Calculations on Co6Si2B (P-62m) with r²SCAN+DMFT at 600 K with a fixed double counting yield a magnetic ions' share of the states at the poorer edge of the gap by DMFT, taken as 0 if there is no gap or a wide band sets it of 0.00 % and a mean lasting moment of the Co atoms by DMFT of 0.33 μB.